Relaxed structures from a DFT study of Al on Si's site next to N on O's site in SiO2 (P3221)

They can include metastable forms and reference structures, such as a clean host or a free molecule. Learned potentials proposed many of the starting structures, and made any amorphous part.

A periodic cell (AlNO95Si47, charge +1, net moment 1 μB), relaxed in HSE06:
144
Lattice="-12.4556 4.3147 0 -2.4911 -12.9442 0 7.4733 4.3147 10.9336" pbc="T T T"
Si -11.05 -2.04 0.048
Si -8.546 -6.427 0.06
Si -3.634 -6.354 0.087
O -2.264 -10.434 0.511
O -4.828 -10.194 0.525
O -7.051 -6.19 0.606
O -11.765 -6.022 0.632
O -4.668 -1.773 0.63
O -2.146 -6.194 0.679
O -9.579 -1.83 0.651
O -7.225 2.422 0.678
O -12.21 2.527 0.698
O -2.219 -2.629 1.03
O -9.733 1.791 1.08
O -4.721 1.849 1.119
O -7.122 -2.518 1.168
O -12.086 -2.319 1.237
O -9.435 -6.839 1.337
O -4.617 -6.772 1.285
Si -3.67 -10.556 1.537
Si -8.56 -2.244 1.837
Si -3.585 -2.174 1.751
Si -11.127 2.105 1.818
Si -6.149 2.091 1.825
Si -10.935 -6.546 1.885
Si -6.096 -6.51 1.874
Si -1.093 -6.455 1.879
O -1.45 0.976 2.277
O -11.529 -7.887 2.559
O -9.087 -3.572 2.573
O 0.82 -3.514 2.615
O -4.128 -3.404 2.633
O -6.558 0.757 2.627
O -3.405 -9.488 2.669
O -6.589 -7.823 2.665
O -1.409 -7.829 2.653
O -3.301 -0.879 2.671
O -6.043 3.33 2.847
O -6.039 -5.239 2.866
O -1.134 -5.225 2.917
O -8.454 -1.052 2.914
O 1.518 -1.021 2.885
O -10.927 -5.399 3.019
Si -2.396 0.225 3.404
Si -2.504 -8.528 3.597
Si -5.097 -4.191 3.649
Si -9.995 4.352 3.648
Si -7.631 -8.559 3.661
Si -10.037 -4.246 3.691
Si -0.167 -4.192 3.694
Si -7.557 0.046 3.672
O -3.51 -7.429 4.18
O -3.385 1.252 4.172
O -8.601 -7.467 4.337
O -11.018 -3.147 4.342
O -8.544 1.127 4.336
O 1.481 1.122 4.328
O -6.042 -3.142 4.422
O -1.084 -3.09 4.442
O -1.475 -0.494 4.521
O -4.189 -4.954 4.74
O -1.803 -9.365 4.775
O 0.712 -4.972 4.795
O -9.119 -4.908 4.84
O -6.675 -0.637 4.843
O -9.116 3.625 4.804
O -4.328 3.599 4.822
Si -3.705 -6.356 5.359
Si -1.159 -1.802 5.41
Si -3.766 2.214 5.423
Si -8.725 -6.334 5.479
Si 1.222 -6.337 5.475
Si -6.246 -2.017 5.546
Si -8.717 2.224 5.502
Si 1.196 2.213 5.474
O -2.307 -6.134 6.111
O -7.304 -6.146 6.201
O -9.832 -1.734 6.215
O 0.229 -1.577 6.184
O -2.427 2.496 6.271
O 2.551 2.506 6.288
O -4.798 -6.961 6.369
O -4.88 -1.76 6.378
O -4.861 1.556 6.446
O -7.352 2.34 6.355
O 2.606 -2.58 6.539
O 0.058 1.665 6.49
O -7.355 6.139 6.535
O 0.163 -6.856 6.576
O -7.354 -2.493 6.604
O -2.292 -2.024 6.56
Si -6.149 -6.667 7.184
Si -1.279 -6.612 7.251
Si -8.78 -2.271 7.299
Si -3.68 -2.264 7.301
Si 1.223 -2.228 7.277
Si -6.173 1.882 7.346
Si -1.305 1.967 7.292
Si 3.705 2.028 7.305
O -3.828 -3.785 7.796
O -1.766 -7.984 7.941
O 0.587 -3.579 7.881
O -4.111 4.921 7.913
O 3.211 -7.964 7.972
O -1.858 0.597 8.001
O 3.305 0.628 8
O -5.854 -5.512 8.261
O -6.609 0.56 8.252
O -1.211 -5.438 8.357
O -5.897 3.067 8.399
O -1.052 3.068 8.435
O 3.86 3.156 8.445
O 3.794 -5.443 8.454
O 1.469 -1.185 8.481
O -3.735 -1.264 8.726
Si -4.866 -4.43 8.902
Si -0.266 -4.326 9.027
Si 2.338 -8.698 9.113
Si 2.4 -0.053 9.148
Si -4.995 4.231 9.061
Si -0.136 4.224 9.091
Si 4.69 -4.373 9.215
Si -2.617 -0.066 9.245
O -5.69 -3.172 9.422
O 1.452 1.044 9.843
O -5.925 5.33 9.782
O -1.089 5.29 9.824
O 1.429 -7.604 9.865
O -1.144 -3.252 9.851
O 3.831 -3.245 9.929
O -3.592 0.972 9.99
O -4.037 -5.098 10.109
O 0.719 -5.057 10.061
Al -5.078 -1.747 10.095
O -4.004 3.573 10.149
O 5.829 3.539 10.16
O 0.851 3.574 10.185
O -1.607 -0.756 10.271
O 3.367 -0.701 10.273
N -6.832 -1.014 10.455
Si 1.226 -6.352 10.844
Si 1.362 2.239 10.923
Si 6.338 2.186 10.877
Si -1.169 6.492 10.893

A periodic cell (AlNO95Si47, net moment 2 μB), relaxed in HSE06:
144
Lattice="-12.4556 4.3147 0 -2.4911 -12.9442 0 7.4733 4.3147 10.9336" pbc="T T T"
Si -8.599 -6.37 0.024
Si -11.154 -2.099 0.004
Si -1.2 -2.063 -0.001
O -4.81 -10.388 0.744
O -7.138 -6.098 0.651
O -2.235 -6.122 0.662
O -11.973 -6.008 0.724
O -9.736 -1.817 0.715
O -4.752 -1.815 0.706
O -12.244 2.541 0.714
O -7.253 2.499 0.69
N -2.293 -11.05 1.094
O -12.213 -2.565 1.125
O -7.241 -2.508 1.119
O -2.266 -2.528 1.119
O -9.748 1.8 1.082
O -4.772 1.784 1.099
O -9.555 -6.851 1.228
O -4.69 -6.831 1.168
Si -6.136 -6.566 1.827
Si -1.187 -6.584 1.797
Si -8.662 -2.255 1.835
Si -3.692 -2.284 1.825
Si -11.155 2.073 1.807
Si -6.192 2.058 1.814
Si -3.846 -10.844 1.925
Si -11.02 -6.566 1.857
O -11.585 -7.943 2.501
O -6.649 -7.93 2.517
O -1.689 -7.937 2.523
O -4.168 -3.641 2.546
O 0.827 -3.6 2.53
O -6.655 0.698 2.535
O -9.122 -3.618 2.556
O -1.743 0.7 2.567
O -1.046 -5.413 2.903
O -8.531 -1.09 2.944
O 1.439 -1.058 2.895
O -6.042 3.226 2.914
O -3.575 -9.705 3.003
O -6.046 -5.417 2.958
O -3.572 -1.13 2.952
O -10.91 -5.488 3.059
Si -7.592 -8.623 3.628
Si -0.106 -4.324 3.628
Si -10.061 4.344 3.604
Si -2.602 -8.59 3.672
Si -10.015 -4.323 3.7
Si -5.115 -4.312 3.669
Si -7.589 0.008 3.654
Si -2.659 -0.039 3.689
O -8.525 -7.526 4.346
O -3.545 -7.484 4.342
O 1.447 1.158 4.27
O -10.984 -3.239 4.391
O -6.045 -3.197 4.365
O -1.039 -3.228 4.353
O -8.522 1.121 4.351
O -3.587 1.064 4.394
O 0.829 -5.031 4.734
O -4.159 3.603 4.729
O -1.682 -9.3 4.784
O -9.046 -4.971 4.816
O -4.196 -4.995 4.806
O -6.645 -0.679 4.766
O -1.668 -0.712 4.757
O -9.187 3.64 4.757
Si 1.295 2.254 5.447
Si -8.636 -6.38 5.478
Si -3.682 -6.357 5.488
Si 1.318 -6.373 5.477
Si -1.162 -2.069 5.467
Si -6.164 -2.039 5.485
Si -8.665 2.288 5.455
Si -3.705 2.254 5.483
O -7.238 2.613 6.127
O -7.208 -6.183 6.186
O -2.249 -6.097 6.17
O -9.726 -1.772 6.192
O -4.729 -1.792 6.181
O 0.262 -1.784 6.16
O -2.278 2.499 6.186
O 2.703 2.493 6.183
O 0.207 1.745 6.525
O -4.72 -6.896 6.595
O 0.239 -6.823 6.589
O -7.233 -2.477 6.607
O -2.225 -2.517 6.585
O 2.746 -2.506 6.587
O -4.78 1.825 6.598
O -7.244 6.114 6.571
Si -6.145 -6.643 7.302
Si -1.186 -6.563 7.289
Si -3.659 -2.3 7.283
Si -8.658 -2.228 7.315
Si 1.322 -2.244 7.29
Si -1.192 2.017 7.281
Si -6.22 2.097 7.267
Si 3.794 2.056 7.288
O -4.109 -3.716 7.898
O -6.777 0.732 7.897
O -1.673 -7.929 7.991
O 3.321 -7.924 7.999
O 0.816 -3.606 7.984
O -1.68 0.654 7.99
O 3.33 0.701 8.024
O -4.148 4.938 8.003
O -6.007 -5.49 8.407
O -1.059 -5.404 8.402
O 3.889 -5.399 8.444
O -3.53 -1.175 8.443
O 1.453 -1.092 8.41
O -6.082 3.214 8.422
O -1.014 3.172 8.392
O 3.927 3.231 8.386
Si -5.071 -4.342 9.047
Si 2.381 -8.625 9.1
Si -0.123 -4.296 9.098
Si -2.597 -0.044 9.126
Si 2.371 0.019 9.129
Si -7.651 0.081 9.094
Si -5.106 4.285 9.124
Si -0.111 4.303 9.101
O -5.977 -3.2 9.662
O 3.828 -3.117 9.745
O 1.447 -7.521 9.815
O -1.049 -3.201 9.821
O -3.537 1.068 9.813
O 1.409 1.127 9.794
O -6.022 5.413 9.82
O -1.073 5.386 9.802
O -4.132 -5.019 10.181
O 0.808 -4.999 10.214
O -6.688 -0.478 10.228
O -4.187 3.577 10.241
O 0.828 3.638 10.233
O 5.782 3.616 10.231
O -1.653 -0.702 10.257
O 3.275 -0.634 10.296
Al -5.91 -1.899 10.749
Si 1.259 -6.367 10.914
Si 3.785 -2.027 10.931
Si 1.294 2.265 10.931
Si -1.197 6.563 10.901

A periodic cell (AlNO95Si47, charge -1, net moment 1 μB), relaxed in HSE06:
144
Lattice="-12.4556 4.3147 0 -2.4911 -12.9442 0 7.4733 4.3147 10.9336" pbc="T T T"
Si -6.15 -10.676 0.004
Si -8.611 -6.381 0.027
Si -11.168 -2.096 0.001
Si -1.203 -2.05 0.016
O -11.958 -6.004 0.632
O -4.742 -10.422 0.72
O -7.15 -6.096 0.655
O -2.243 -6.115 0.664
O -9.749 -1.807 0.711
O -4.763 -1.814 0.717
O -12.24 2.524 0.721
O -7.247 2.518 0.691
O -12.222 -2.556 1.127
O -7.255 -2.516 1.107
O -2.274 -2.503 1.137
O -9.74 1.805 1.091
O -4.755 1.809 1.098
O -9.567 -6.856 1.229
O -4.699 -6.83 1.152
N -2.133 -11.223 1.339
Si -11.063 -6.555 1.803
Si -6.142 -6.574 1.819
Si -1.202 -6.594 1.799
Si -8.672 -2.252 1.825
Si -3.704 -2.28 1.842
Si -11.152 2.069 1.817
Si -6.175 2.066 1.804
Si -3.691 -10.908 1.868
O -11.612 -7.925 2.481
O -6.656 -7.936 2.509
O -1.706 -7.938 2.524
O -4.173 -3.66 2.53
O -9.131 -3.612 2.547
O 0.833 -3.622 2.516
O -6.65 0.7 2.514
O -1.852 0.709 2.533
O -1.055 -5.418 2.904
O -8.53 -1.083 2.928
O 1.445 -1.1 2.935
O -6.041 3.218 2.925
O -3.606 -9.729 2.99
O -10.942 -5.472 3.012
O -6.048 -5.431 2.956
O -3.615 -1.156 2.995
Si -7.583 -8.634 3.63
Si -2.63 -8.636 3.647
Si -0.108 -4.329 3.618
Si -7.581 0.011 3.636
Si -10.074 4.353 3.587
Si -10.037 -4.332 3.673
Si -5.111 -4.328 3.662
Si -2.686 -0.028 3.677
O -1.034 -3.225 4.338
O -8.508 1.117 4.346
O 1.456 1.116 4.343
O -8.508 -7.538 4.36
O -3.544 -7.514 4.353
O -10.988 -3.241 4.381
O -6.04 -3.213 4.357
O -3.627 1.028 4.445
O 0.823 -5.036 4.73
O -6.641 -0.692 4.74
O -1.682 -0.71 4.742
O -9.144 3.65 4.711
O -4.145 3.596 4.726
O -1.681 -9.314 4.766
O -9.067 -4.989 4.785
O -4.19 -5.016 4.793
Si -8.66 2.303 5.432
Si -8.639 -6.379 5.474
Si -3.687 -6.381 5.485
Si 1.312 -6.38 5.47
Si -1.184 -2.066 5.451
Si -6.169 -2.049 5.471
Si -3.704 2.249 5.493
Si 1.298 2.26 5.459
O -7.24 2.614 6.127
O -7.219 -6.152 6.191
O -2.265 -6.102 6.188
O -9.738 -1.775 6.193
O -4.746 -1.797 6.178
O 0.23 -1.785 6.17
O -2.272 2.493 6.19
O 2.708 2.529 6.193
O 2.728 -2.48 6.55
O -4.74 -6.896 6.591
O 0.227 -6.834 6.574
O -7.252 -2.489 6.577
O -2.253 -2.543 6.553
O 0.223 1.78 6.565
O -4.775 1.867 6.63
O -7.246 6.121 6.57
Si -6.156 -6.62 7.31
Si -1.186 -6.563 7.293
Si -3.672 -2.297 7.279
Si -8.66 -2.226 7.314
Si 1.314 -2.237 7.277
Si -1.189 2.035 7.295
Si -6.228 2.107 7.278
Si 3.794 2.07 7.29
O -4.131 -3.691 7.929
O -6.773 0.738 7.897
O -1.668 -7.926 8.004
O 3.316 -7.921 7.997
O 0.833 -3.601 7.987
O -1.657 0.675 8.018
O 3.326 0.709 8.015
O -4.177 4.964 8.008
O -6.006 -5.476 8.416
O -1.03 -5.405 8.402
O 3.901 -5.39 8.426
O -3.508 -1.146 8.399
O 1.452 -1.082 8.396
O -6.112 3.234 8.429
O -1.037 3.203 8.401
O 3.936 3.231 8.399
Si 2.384 -8.614 9.112
Si -5.108 -4.301 9.083
Si -0.091 -4.303 9.109
Si -2.597 -0.04 9.128
Si 2.373 0.021 9.121
Si -7.62 0.064 9.111
Si -5.128 4.298 9.129
Si -0.118 4.319 9.111
O -6.035 -3.187 9.688
O 3.841 -3.12 9.733
O 1.438 -7.52 9.818
O -1.032 -3.213 9.827
O -3.534 1.076 9.812
O 1.416 1.131 9.792
O -6.043 5.416 9.841
O -1.067 5.412 9.809
O -4.148 -4.997 10.197
O 0.846 -4.999 10.218
O -6.662 -0.485 10.229
O -4.2 3.579 10.233
O 0.817 3.639 10.238
O 5.789 3.621 10.233
O -1.657 -0.713 10.253
O 3.275 -0.641 10.282
Al -6.065 -1.959 10.91
Si 3.786 -2.037 10.918
Si 1.29 2.265 10.931
Si -1.199 6.59 10.91

A periodic cell (AlNO95Si47, charge +1, net moment 1 μB), relaxed in DD-r2SCAN (41.7% exact exchange):
144
Lattice="-12.2604 4.2471 0 -2.4521 -12.7414 0 7.3562 4.2471 10.7833" pbc="T T T"
Si -10.854 -1.992 0.048
Si -8.393 -6.309 0.065
Si -3.559 -6.243 0.079
O -4.703 -10.043 0.482
O -2.188 -10.253 0.57
O -6.897 -6.11 0.582
O -2.066 -6.093 0.624
O -11.536 -5.936 0.618
O -9.383 -1.808 0.621
O -4.539 -1.759 0.594
O -7.042 2.378 0.634
O -11.947 2.483 0.644
O -2.115 -2.596 1.05
O -9.509 1.744 1.114
O -6.96 -2.489 1.187
O -11.853 -2.309 1.245
O -4.585 1.793 1.156
O -9.246 -6.748 1.343
O -4.495 -6.679 1.292
Si -3.595 -10.42 1.529
Si -3.5 -2.184 1.731
Si -1.062 -6.395 1.842
Si -8.407 -2.25 1.818
Si -10.924 2.032 1.792
Si -6.028 2.013 1.811
Si -10.746 -6.487 1.87
Si -5.977 -6.453 1.855
O -1.439 0.902 2.216
O -11.348 -7.835 2.49
O -1.427 -7.777 2.547
O -8.96 -3.583 2.497
O 0.791 -3.528 2.52
O -4.064 -3.434 2.544
O -6.488 -7.774 2.594
O -6.479 0.674 2.554
O -3.408 -9.406 2.713
O -3.259 -0.932 2.697
O -5.956 -5.225 2.881
O -1.128 -5.216 2.916
O -8.344 -1.104 2.931
O 1.478 -1.07 2.897
O -5.964 3.21 2.867
O -10.767 -5.382 3.028
Si -2.369 0.205 3.367
Si -7.519 -8.448 3.622
Si -2.491 -8.407 3.554
Si -9.893 -4.203 3.644
Si -0.173 -4.15 3.634
Si -5.025 -4.144 3.602
Si -7.464 0.025 3.633
Si -9.849 4.263 3.605
O -3.456 -7.274 4.105
O -3.351 1.248 4.09
O -8.432 1.133 4.247
O 1.452 1.135 4.224
O -8.468 -7.33 4.253
O -10.861 -3.086 4.252
O -5.949 -3.051 4.311
O -1.073 -3.021 4.329
O -1.456 -0.453 4.511
O -1.765 -9.177 4.747
O -4.13 -4.841 4.731
O 0.707 -4.87 4.757
O -8.977 -4.809 4.81
O -6.595 -0.597 4.831
O -8.986 3.591 4.788
O -4.261 3.563 4.806
Si -3.599 -6.232 5.302
Si -1.107 -1.777 5.336
Si -8.542 -6.225 5.411
Si 1.243 -6.228 5.398
Si -8.555 2.191 5.439
Si -3.672 2.184 5.36
Si 1.228 2.2 5.392
Si -6.119 -1.977 5.474
O -2.175 -6.033 5.986
O -7.095 -6.06 6.058
O -9.594 -1.722 6.074
O 0.298 -1.589 6.058
O -2.304 2.448 6.139
O 2.614 2.463 6.137
O -7.165 2.283 6.227
O -4.735 -1.737 6.251
O -4.62 -6.848 6.362
O -4.707 1.516 6.414
O 0.244 -6.745 6.539
O 2.637 -2.564 6.516
O -2.183 -2.045 6.511
O 0.154 1.644 6.451
O -7.143 6.031 6.513
O -7.168 -2.491 6.556
Si -6.009 -6.59 7.095
Si -1.214 -6.533 7.157
Si -8.608 -2.28 7.193
Si -3.584 -2.256 7.207
Si 1.231 -2.232 7.189
Si -1.232 1.919 7.193
Si 3.692 1.962 7.205
Si -6.043 1.817 7.259
O -3.782 -3.758 7.697
O -1.725 -7.906 7.798
O 3.143 -7.894 7.824
O 0.578 -3.574 7.76
O 3.239 0.568 7.848
O -4.047 4.793 7.767
O -1.797 0.554 7.864
O -6.503 0.5 8.131
O -5.786 -5.468 8.207
O -1.202 -5.399 8.288
O -5.815 2.981 8.33
O 3.727 -5.416 8.365
O 1.416 -1.201 8.397
O -1.039 2.993 8.357
O 3.787 3.051 8.374
O -3.652 -1.26 8.612
Si -4.819 -4.362 8.806
Si -0.285 -4.261 8.92
Si -4.927 4.165 8.938
Si 2.278 -8.566 8.992
Si 2.341 -0.056 9.017
Si -0.135 4.163 8.969
Si 4.599 -4.326 9.094
Si -2.559 -0.058 9.114
O -5.631 -3.09 9.272
O -5.842 5.296 9.596
O -1.074 5.26 9.642
O 1.374 -7.444 9.68
O -1.155 -3.153 9.678
O 1.415 1.067 9.668
O 3.76 -3.176 9.762
O -3.536 0.994 9.807
O -3.996 -4.969 10.034
O 0.669 -4.932 10.002
Al -4.983 -1.701 9.955
O 5.72 3.53 10.071
O -3.954 3.564 10.057
O 0.829 3.561 10.094
O -1.574 -0.697 10.178
O 3.296 -0.661 10.158
N -6.719 -0.98 10.354
Si 1.219 -6.24 10.707
Si 6.269 2.176 10.724
Si 1.364 2.221 10.777
Si -1.12 6.411 10.752

A periodic cell (AlNO95Si47, net moment 2 μB), relaxed in DD-r2SCAN (41.7% exact exchange):
144
Lattice="-12.2604 4.2471 0 -2.4521 -12.7414 0 7.3562 4.2471 10.7833" pbc="T T T"
Si -8.455 -6.251 0.022
Si -10.974 -2.043 0.002
O -6.989 -6.003 0.613
O -2.167 -6.019 0.62
O -7.093 2.468 0.636
O -4.681 -10.233 0.695
O -11.726 -5.898 0.665
O -9.545 -1.784 0.668
O -4.634 -1.78 0.656
O -12.005 2.503 0.664
N -2.201 -10.891 1.126
O -11.987 -2.523 1.142
O -7.085 -2.469 1.138
O -2.186 -2.486 1.14
O -9.546 1.768 1.111
O -4.65 1.761 1.124
O -9.364 -6.752 1.24
O -4.58 -6.73 1.18
Si -10.837 -6.48 1.822
Si -6.033 -6.489 1.802
Si -1.168 -6.504 1.771
Si -3.626 -2.27 1.797
Si -8.518 -2.242 1.807
Si -10.97 2.016 1.783
Si -6.086 2.006 1.785
Si -3.779 -10.701 1.904
O -6.566 -7.851 2.447
O -1.697 -7.857 2.45
O -11.441 -7.848 2.416
O -9.004 -3.606 2.478
O -4.13 -3.628 2.466
O 0.784 -3.587 2.456
O -6.58 0.646 2.453
O -1.742 0.642 2.5
O -1.064 -5.372 2.903
O -3.55 -1.157 2.95
O -8.426 -1.114 2.941
O 1.389 -1.082 2.895
O -5.98 3.137 2.911
O -3.556 -9.593 3.005
O -10.769 -5.438 3.043
O -5.978 -5.375 2.952
Si -7.505 -8.488 3.579
Si -2.597 -8.456 3.623
Si -9.89 -4.255 3.642
Si -0.14 -4.257 3.579
Si -5.062 -4.246 3.614
Si -7.499 0.009 3.599
Si -2.655 -0.041 3.642
Si -9.931 4.28 3.551
O -8.421 -7.365 4.248
O 1.397 1.178 4.175
O -3.519 -7.328 4.253
O -10.841 -3.145 4.286
O -5.975 -3.109 4.264
O -1.059 -3.136 4.253
O -8.415 1.145 4.251
O -3.568 1.089 4.292
O 0.785 -4.908 4.71
O -1.682 -0.661 4.74
O -6.56 -0.626 4.729
O -9.054 3.633 4.718
O -4.125 3.59 4.707
O -1.679 -9.115 4.751
O -8.936 -4.853 4.781
O -4.149 -4.874 4.77
Si -8.49 -6.255 5.401
Si -3.612 -6.231 5.415
Si 1.307 -6.25 5.4
Si -6.056 -1.984 5.405
Si -1.142 -2.018 5.394
Si -3.641 2.24 5.408
Si 1.287 2.242 5.371
Si -8.517 2.28 5.374
O -2.167 -5.995 6.048
O 0.294 -1.755 6.038
O -7.079 2.574 6.005
O -7.048 -6.078 6.055
O -4.611 -1.764 6.059
O -9.529 -1.74 6.068
O -2.2 2.455 6.06
O 2.71 2.458 6.057
O -4.6 -6.778 6.545
O 0.281 -6.722 6.534
O -2.149 -2.491 6.538
O 2.744 -2.455 6.524
O -7.078 -2.439 6.545
O 0.251 1.718 6.474
O -4.663 1.791 6.549
O -7.081 6.017 6.521
Si -6.041 -6.554 7.2
Si -1.155 -6.483 7.188
Si -3.595 -2.288 7.186
Si -8.51 -2.214 7.213
Si 1.309 -2.228 7.186
Si -6.114 2.042 7.167
Si -1.164 1.963 7.18
Si 3.747 2.001 7.188
O -1.672 -7.846 7.841
O -4.075 -3.695 7.764
O 0.783 -3.59 7.836
O -1.675 0.603 7.848
O -6.699 0.685 7.75
O 3.245 -7.838 7.851
O 3.252 0.646 7.873
O -4.112 4.826 7.852
O -5.951 -5.436 8.329
O -1.063 -5.361 8.325
O 1.395 -1.11 8.327
O -6.018 3.127 8.339
O -1.032 3.087 8.311
O 3.84 3.14 8.309
O 3.804 -5.351 8.361
O -3.503 -1.192 8.361
Si -5.031 -4.27 8.926
Si 2.315 -8.487 8.975
Si -0.144 -4.229 8.972
Si -2.584 -0.045 9.003
Si 2.304 0.018 9.001
Si -7.558 0.081 8.968
Si -5.057 4.221 8.995
Si -0.142 4.238 8.973
O -5.921 -3.107 9.493
O 1.393 -7.362 9.64
O -1.058 -3.112 9.649
O 3.74 -3.033 9.579
O -3.51 1.087 9.644
O 1.362 1.15 9.623
O -1.086 5.347 9.627
O -5.958 5.37 9.646
O -4.107 -4.896 10.084
O 0.778 -4.875 10.112
O -6.6 -0.423 10.113
O -4.147 3.563 10.132
O 0.786 3.624 10.125
O 5.669 3.605 10.129
O -1.648 -0.653 10.151
O 3.198 -0.589 10.183
Al -5.797 -1.829 10.586
Si 1.255 -6.243 10.765
Si 3.731 -1.975 10.778
Si 6.186 2.242 10.781
Si 1.283 2.254 10.779
Si -1.171 6.486 10.751

A periodic cell (AlNO95Si47, charge -1, net moment 1 μB), relaxed in DD-r2SCAN (41.7% exact exchange):
144
Lattice="-12.2604 4.2471 0 -2.4521 -12.7414 0 7.3562 4.2471 10.7833" pbc="T T T"
Si -6.045 -10.488 0.009
Si -8.47 -6.261 0.027
Si -10.983 -2.041 0
Si -6.075 -1.993 0
Si -1.17 -1.997 0.017
O -7.003 -6.006 0.617
O -2.173 -6.013 0.627
O -11.734 -5.909 0.598
O -7.088 2.491 0.641
O -4.626 -10.259 0.683
O -9.552 -1.778 0.664
O -4.643 -1.776 0.672
O -11.999 2.478 0.674
O -11.991 -2.513 1.145
O -7.094 -2.478 1.133
O -9.536 1.774 1.12
O -4.639 1.776 1.125
O -9.383 -6.75 1.242
O -4.589 -6.731 1.166
O -2.193 -2.467 1.158
N -2.063 -11.077 1.333
Si -3.62 -10.769 1.841
Si -10.882 -6.475 1.781
Si -6.038 -6.499 1.794
Si -1.175 -6.512 1.776
Si -3.634 -2.265 1.815
Si -8.526 -2.242 1.8
Si -10.962 2.012 1.797
Si -6.073 2.014 1.779
O -6.574 -7.857 2.442
O -11.446 -7.842 2.418
O -6.582 0.649 2.437
O -1.702 -7.855 2.457
O -9.012 -3.604 2.472
O -4.133 -3.642 2.455
O -11.459 0.638 2.452
O -1.839 0.648 2.46
O -5.979 -5.388 2.949
O -1.066 -5.373 2.903
O -8.426 -1.111 2.93
O 1.399 -1.121 2.934
O -5.976 3.127 2.925
O -3.561 -9.629 2.984
O -10.803 -5.422 3.005
O -3.583 -1.179 2.99
Si -9.942 4.285 3.542
Si -7.496 -8.498 3.584
Si -2.615 -8.505 3.599
Si -9.913 -4.263 3.621
Si -5.057 -4.264 3.608
Si -0.135 -4.26 3.573
Si -7.492 0.008 3.586
Si -2.673 -0.027 3.626
O -1.049 -3.129 4.235
O -8.406 -7.376 4.263
O -3.522 -7.367 4.259
O -10.843 -3.143 4.278
O -5.971 -3.129 4.26
O -8.406 1.134 4.253
O -3.602 1.06 4.336
O 1.407 1.137 4.256
O -1.674 -9.126 4.741
O 0.778 -4.911 4.715
O -1.688 -0.655 4.724
O -6.554 -0.641 4.706
O -9.021 3.634 4.688
O -4.111 3.586 4.709
O -8.959 -4.87 4.758
O -4.141 -4.901 4.755
Si -8.492 -6.254 5.4
Si -3.616 -6.262 5.408
Si 1.303 -6.256 5.398
Si -6.059 -1.997 5.393
Si -1.156 -2.011 5.377
Si -3.637 2.236 5.419
Si 1.294 2.25 5.391
Si -8.513 2.286 5.362
O 0.271 -1.756 6.047
O -7.079 2.564 6.01
O -7.057 -6.049 6.062
O -2.179 -6.011 6.06
O -4.624 -1.772 6.055
O -9.538 -1.743 6.074
O -2.192 2.452 6.066
O 2.717 2.496 6.075
O -4.618 -6.782 6.541
O 0.274 -6.735 6.527
O -7.092 -2.452 6.521
O -2.17 -2.513 6.504
O 2.73 -2.441 6.503
O 0.268 1.758 6.521
O -7.08 6.023 6.526
O -4.655 1.824 6.578
Si -6.05 -6.533 7.208
Si -1.155 -6.487 7.193
Si -3.602 -2.288 7.18
Si -8.51 -2.213 7.216
Si 1.302 -2.224 7.18
Si -6.116 2.045 7.181
Si -1.161 1.983 7.198
Si 3.75 2.015 7.196
O -4.089 -3.676 7.788
O 0.794 -3.586 7.845
O -6.684 0.683 7.76
O -1.668 -7.847 7.856
O 3.241 -7.837 7.853
O -1.654 0.623 7.873
O 3.25 0.654 7.869
O -4.138 4.851 7.858
O -5.946 -5.422 8.338
O -1.042 -5.363 8.324
O -3.478 -1.17 8.32
O 1.395 -1.102 8.319
O -6.039 3.142 8.346
O -1.057 3.118 8.325
O 3.851 3.137 8.331
O 3.819 -5.345 8.351
Si 2.322 -8.479 8.992
Si -5.061 -4.229 8.957
Si -0.121 -4.238 8.987
Si -2.583 -0.042 9.005
Si 2.307 0.019 8.997
Si -7.526 0.062 8.99
Si -5.074 4.232 9.001
Si -0.148 4.253 8.986
O -5.97 -3.088 9.507
O 3.756 -3.037 9.57
O -3.507 1.094 9.643
O 1.371 1.152 9.626
O -1.076 5.374 9.636
O 1.391 -7.363 9.65
O -1.048 -3.128 9.659
O -5.977 5.369 9.668
O -4.121 -4.874 10.1
O 0.807 -4.881 10.119
O -1.649 -0.661 10.147
O -6.578 -0.432 10.128
O -4.153 3.565 10.125
O 0.775 3.622 10.134
O 5.682 3.608 10.134
O 3.201 -0.596 10.173
Si 3.734 -1.986 10.77
Al -5.958 -1.904 10.756
Si -1.17 6.515 10.762
